DFT results

r2SCAN meta-GGA predicts that orthorhombic YTaIr2Sb2 in #31 has a ρ of 11.56 g/cc, an E_hull (compound itself excluded from the hull) of 16 meV atom⁻¹ and a cohesive energy per atom of 6.11 eV/atom.
r2SCAN+rVV10 gives tetragonal Ba6O5 in #123 a ρ of 5.88 g/cc, an E_hull (compound itself excluded from the hull) of 46 meV atom⁻¹, a cohesive energy per atom of 5.04 eV/atom and a DOS at the Fermi level of 0.31 per eV per atom.
r2SCAN meta-GGA gives orthorhombic VPd2 in #71 a ρ of 10.12 g/cc, an E_hull (compound itself excluded from the hull) of -48 meV atom⁻¹, a cohesive energy per atom of 4.60 eV/atom and a DOS at the Fermi level of 0.63 per eV per atom.
r2SCAN meta-GGA predicts that hexagonal W4Re2CN in #187 has a ρ of 18.30 g/cc, a cohesive energy per atom of 7.48 eV/atom and a DOS at the Fermi level of 0.519 per eV per atom.
r2SCAN meta-GGA gives tetragonal MnAlSi in #107 a ρ of 5.13 g/cc, an E_hull (compound itself excluded from the hull) of 30 meV atom⁻¹ and a cohesive energy per atom of 4.12 eV/atom.
r2SCAN meta-GGA gives rhombohedral Ru4TlSb9Te3 in #146 a ρ of 8.40 g/cc, an E_hull (compound itself excluded from the hull) of -1 meV atom⁻¹ and a cohesive energy per atom of 3.64 eV/atom.
r2SCAN meta-GGA predicts that monoclinic K3TaNb2O6(BO3)2 in #8 has a ρ of 4.39 g/cc, an E_hull (compound itself excluded from the hull) of 0 meV atom⁻¹ and a cohesive energy per atom of 6.28 eV/atom.
rev-vdW-DF2 gives Ge3Te4 in R-3m a ρ of 6.28 g/cc, an E_hull (compound itself excluded from the hull) of 29 meV atom⁻¹ and a DOS at the Fermi level of 0.65 per eV per atom.
r2SCAN+D4 gives Pt4Te3Se in R3m a ρ of 11.61 g/cc, an E_hull (compound itself excluded from the hull) of 31 meV atom⁻¹ and a DOS at the Fermi level of 0.47 per eV per atom.
r2SCAN meta-GGA predicts that Y2BiO2 in I4/mmm has a ρ of 6.89 g/cc, an E_hull (compound itself excluded from the hull) of -62 meV atom⁻¹, a cohesive energy per atom of 6.18 eV/atom and a DOS at the Fermi level of 0.12 per eV per atom.
r2SCAN meta-GGA gives Fe2CoNi in P2/m a ρ of 8.33 g/cc, an E_hull (compound itself excluded from the hull) of 40 meV atom⁻¹, a cohesive energy per atom of 4.80 eV/atom and a DOS at the Fermi level of 0.39 per eV per atom.
r2SCAN meta-GGA gives triclinic Mg5Ga6O14 in #2 a ρ of 5.10 g/cc, an E_hull (compound itself excluded from the hull) of 38 meV atom⁻¹ and a cohesive energy per atom of 5.06 eV/atom.
r2SCAN meta-GGA predicts that monoclinic CuGeSiAsTe in #14 has a ρ of 5.01 g/cc, an E_hull (compound itself excluded from the hull) of 72 meV atom⁻¹, a cohesive energy per atom of 3.55 eV/atom and a DOS at the Fermi level of 0.12 per eV per atom.
r2SCAN meta-GGA predicts that Ta2Zn3Al14Ge in R-3m has a ρ of 5.28 g/cc, a cohesive energy per atom of 3.74 eV/atom and a DOS at the Fermi level of 0.397 per eV per atom.
r2SCAN meta-GGA predicts that Y5SiS4 in I4/m has a ρ of 4.53 g/cc, an E_hull (compound itself excluded from the hull) of 0 meV atom⁻¹, a cohesive energy per atom of 5.76 eV/atom and a DOS at the Fermi level of 0.34 per eV per atom.
r2SCAN meta-GGA predicts that Ti6CrFe14Si7 in R-3 has a ρ of 7.00 g/cc and a cohesive energy per atom of 5.09 eV/atom.
r2SCAN meta-GGA gives VO2 in P21/c a ρ of 4.18 g/cc, an E_hull (compound itself excluded from the hull) of 31 meV atom⁻¹ and a cohesive energy per atom of 6.06 eV/atom. As measured, it has a density of 4.65 g/cm³ (specific gravity) and a cohesive energy of 5.9241 eV per atom (monoclinic, 0 K).
r2SCAN+rVV10 gives orthorhombic Ta2Nb4GaAl3 in #38 a ρ of 8.76 g/cc, an E_hull (compound itself excluded from the hull) of 7 meV atom⁻¹, a cohesive energy per atom of 6.14 eV/atom and a DOS at the Fermi level of 0.33 per eV per atom.
r2SCAN meta-GGA gives Cu20Ge3Si3 in R3m a ρ of 8.29 g/cc, an E_hull (compound itself excluded from the hull) of 67 meV atom⁻¹, a cohesive energy per atom of 3.96 eV/atom and a DOS at the Fermi level of 0.19 per eV per atom.
r2SCAN meta-GGA gives tetragonal VS2 in #119 a ρ of 3.49 g/cc, an E_hull (compound itself excluded from the hull) of 63 meV atom⁻¹ and a cohesive energy per atom of 4.51 eV/atom.
r2SCAN meta-GGA predicts that Ti3Mo2Ge3 in P63/mcm has a ρ of 7.25 g/cc, an E_hull (compound itself excluded from the hull) of 36 meV atom⁻¹, a cohesive energy per atom of 5.14 eV/atom and a DOS at the Fermi level of 0.57 per eV per atom.
r2SCAN meta-GGA gives monoclinic Ni8BeGe3 in #6 a ρ of 8.77 g/cc, an E_hull (compound itself excluded from the hull) of 23 meV atom⁻¹, a cohesive energy per atom of 4.64 eV/atom and a DOS at the Fermi level of 0.33 per eV per atom.
r2SCAN meta-GGA gives orthorhombic TmCoH3 in #63 a ρ of 8.73 g/cc and an E_hull (compound itself excluded from the hull) of 14 meV atom⁻¹.
r2SCAN meta-GGA gives LiVS2 in C2/m a ρ of 3.21 g/cc and a cohesive energy per atom of 4.41 eV/atom.